Q: What does DFT (PBEsol) give for AlInNSb (11-20) (P3m1, No. 156) (3.9 Å film)?
A: The specific surface energy is 0.3 J m⁻².